[rev-vdW-DF2 with spin-orbit coupling] bilayer α-In2Se3 with AcBbA BcCaB stacking (tetrahedral sides facing each other), under a vertical pressure of 4 GPa, sites lettered from the bottom, anions in capitals (remark: not checked against measurements; a layer's own planes slip at some shifts, so it may keep its form only by symmetry): theoretical VBM–CBM gap = 0.48 eV
[HSE06 on r2SCAN+rVV10 geometries] wurtzite Al0.67Sc0.33N with Y on 16.7% of the cation sites, (0001) film at +1% biaxial strain, one quasi-random Al24Sc16Y8N48 cell (remark: this method missed its lab check): theoretical VBM–CBM gap (counting any defect levels) = 3.70 eV
[HSE06 on r2SCAN+rVV10 geometries] Hf0.5Zr0.5O2 + 6.25 at.% Sr (cation basis), orthorhombic Pbca, antipolar, with 3.12% of O sites empty to balance the dopant charge, stress-free, one quasi-random Hf15Zr15Sr2O62 cell (remark: not checked against measurements): theoretical VBM–CBM gap (counting any defect levels) = 5.48 eV
[HSE06 on r2SCAN+rVV10 geometries] monoclinic (P21/c) HfO2 with Ce on 12.5% of the cation sites, clamped to the polar phase's (001) plane at +2% biaxial strain, in its own lowest orientation, one quasi-random Hf28Ce4O64 cell (remark: not checked against measurements): theoretical VBM–CBM gap (counting any defect levels) = 3.93 eV
[HSE06 on r2SCAN+rVV10 geometries] Hf-doped brookite TiO2 (5 Hf on Ti sites per 8 f.u.), one quasi-random cell, stress-free, space group P1 (remark: not checked against measurements; the brookite cell's phonons weren't tested): theoretical VBM–CBM gap = 4.56 eV
[r2SCAN+rVV10] Ce-alloyed anatase TiO2 with 2 Ce on the Ti sublattice per 8 formula units, one quasi-random cell, stress-free, space group P-1 (remark: not checked against measurements; the anatase cell is partly reconstructed): theoretical VBM–CBM gap = 1.84 eV
[HSE06 on r2SCAN+rVV10 geometries] polar Pca2₁ phase of Hf0.5Zr0.5O2 with 3.12 cat.% Ca and compensating vacancies on 1.56% of O sites, (001) film at -3% biaxial strain, one quasi-random Zr16Hf15CaO63 cell, lowest unconstrained path found for polarization reversal in 32 formula units: theoretical VBM–CBM gap (at the transition state) = 5.33 eV
[HSE06 on r2SCAN+rVV10 geometries] wurtzite AlN with Lu on 33.3% of the cation sites, (0001) film at -2% biaxial strain, one quasi-random Al32Lu16N48 cell, uniform polarization reversal through the layered hexagonal structure: theoretical VBM–CBM gap (at the transition state) = 2.93 eV